Simulation summary

[r²SCAN+rVV10] Fe-Pt compound FePt3 [#123], substitutional Mn on the Fe site (Mn_Fe), 1 in 8: substitution energy = -0.92 eV
[DFT-LDA] NbOBr2, V substituting for Nb in a sheet, 1 in 8 (remark: doubtful: it includes the strain energy of another functional's geometry): substitution energy = 0.81 eV
[SevenNet-l3i5 (machine-learned potential)] Cd1 S2 Te1 Zn2 [#44], substitutional P on the Te site (P_Te), 1 in 5: substitution energy = 0.76 eV
[PET-OMAD-S (machine-learned potential)] Ta10Ga6N (tantalum gallium nitride) [#162], substitutional Cd on the Ga site (Cd_Ga), 1 in 12: substitution energy = 1.97 eV
[DFT-LDA] W2NCl8 [P-1], F substituting for Cl (site 4 of 4), 1 in 24 (remark: doubtful: it includes the strain energy of another functional's geometry): substitution energy = -1.83 eV
[SOGGA11] CdHgSeTe [P-4m2], S substituting for Te (next to 4 Hg), 1 in 8: substitution energy = 0.25 eV
[r2SCAN meta-GGA] Zn-Ga compound Zn2Ga [#139], substitutional In on the Ga site (In_Ga), 1 in 9: substitution energy = 0.24 eV
[PET-MAD-S 1.6 (machine-learned potential)] Rh-Au compound RhAu7 [#225], substitutional Ga on the Au site (Ga_Au) (next to 12 Au), 1 in 28: substitution energy = -0.37 eV
[PET-OMat-S (machine-learned potential)] Ge2 Si1 Sn1 [#115], substitutional P on the Ge site (P_Ge) (next to 4 Si), 1 in 16: substitution energy = 0.20 eV
[WC] Al6 As1 N1 Sb4 [#5], substitutional Se on the Sb site (Se_Sb) (site 1 of 4), 1 in 16 (remark: doubtful: it includes the strain energy of another functional's geometry): substitution energy = -1.40 eV
[DFT (PBEsol)] Sr3Ta4O12 (strontium tantalum oxide) [#204], substitutional Ca on the Sr site (Ca_Sr), 1 in 6: substitution energy = 0.39 eV
[r²SCAN+rVV10] pyrite-type PbO2, substitutional Sb on the Pb site (Sb_Pb), 1 in 8 (remark: doubtful): substitution energy = -2.49 eV
[r²SCAN+SOC] Ta5B2Ge [Fmmm], Zr substituting for Ta (4-fold site), 1 in 20 (remark: doubtful: it includes the strain energy of another functional's geometry): substitution energy = 1.23 eV
[SevenNet-0 (machine-learned potential)] InGaN2 (indium gallium nitride) [#6], substitutional Cd on the Ga site (Cd_Ga) (site 2 of 3), 1 in 6: substitution energy = 2.86 eV
[PET-OMAD-S (machine-learned potential)] Al5 As3 Ga1 Sb3 [#25], substitutional Sn on the Sb site (Sn_Sb) (site 1 of 3), 1 in 6: substitution energy = 1.01 eV
[r²SCAN+SOC] Al1 As2 In4 P3 [#8], substitutional Si on the As site (Si_As), 1 in 6 (remark: doubtful): substitution energy = 2.01 eV
[rVV10] In4Te2SeS [R3m], Sn substituting for In (site 1 of 4), 1 in 16: substitution energy = 0.72 eV
[OFR2] kesterite-type Cu2ZnSnS4, substitutional Y on the Sn site (Y_Sn), 1 in 4 (remark: doubtful: it includes the strain energy of another functional's geometry): substitution energy = -3.02 eV
[SevenNet-0+D3(BJ) (machine-learned potential)] Ba3 O6 Se1 [#148], substitutional Sr on the Ba site (Sr_Ba) (6-fold site), 1 in 9: substitution energy = -0.83 eV
[r2SCAN meta-GGA] chalcopyrite ZnSnP2 [#122], substitutional Hf on the Zn site (Hf_Zn), 1 in 8: substitution energy = 0.98 eV
[r2SCAN meta-GGA] Ga2AlP3 (gallium aluminum phosphide) [#6], substitutional Cd on the Al site (Cd_Al) (site 1 of 2), 1 in 4: substitution energy = 2.20 eV
[mBEEF] L21 TiCu2Al, substitutional Si on the Al site (Si_Al), 1 in 8 (remark: doubtful: it includes the strain energy of another functional's geometry): substitution energy = 0.88 eV
[rVV10] Hf3Sn2S7Se3 [P3m1], P substituting for Se (site 3 of 3), 1 in 9: substitution energy = 1.53 eV
[mBEEF] Sr2SnO4 (strontium tin oxide) [#138], substitutional Se on the O site (Se_O) (site 2 of 3), 1 in 16 (remark: doubtful: it includes the strain energy of another functional's geometry): substitution energy = 5.08 eV
[AM05] Se1 Sr6 Te5 [#12], substitutional Cl on the Te site (Cl_Te) (site 1 of 3), 1 in 15 (remark: doubtful: it includes the strain energy of another functional's geometry): substitution energy = -0.20 eV
[DFT (PBEsol)] Al4 Ga4 N7 P1 [#6], substitutional Si on the Al site (Si_Al) (site 1 of 4), 1 in 8 (remark: doubtful): substitution energy = 1.54 eV
[MACE-MPA-0 (machine-learned potential)] Mo-Cu-Al compound MoCuAl4 [#123], substitutional W on the Mo site (W_Mo), 1 in 4 (remark: doubtful: it relaxed to a cell whose proportions differ from the given one's by over 8%): substitution energy = 0.44 eV
[TM] tetragonal PbTiO3 [#99], substitutional Re on the Pb site (Re_Pb), 1 in 8 (remark: doubtful: it includes the strain energy of another functional's geometry): substitution energy = 4.50 eV
[DFT-LDA] Ti-Co-Cu-Al compound TiCoCuAl [#216], substitutional Zn on the Cu site (Zn_Cu), 1 in 8 (remark: doubtful: it includes the strain energy of another functional's geometry): substitution energy = 0.06 eV
[DFT-LDA] Ga2 Se1 Te1 [#186], substitutional Sb on the Te site (Sb_Te), under +0.8% of biaxial strain in the (0001) plane, 1 in 8 (remark: doubtful: it includes the strain energy of another functional's geometry): substitution energy = 1.14 eV
[r²SCAN+rVV10] As4 Hg1 Mg1 Si2 [#82], substitutional Te on the As site (Te_As), 1 in 20 (remark: doubtful: it includes the strain energy of another functional's geometry): substitution energy = 1.17 eV
[r2SCAN meta-GGA] BeP2 (beryllium phosphide) [#15], substitutional Li on the P site (Li_P) (site 4 of 5), 1 in 32: substitution energy = 1.87 eV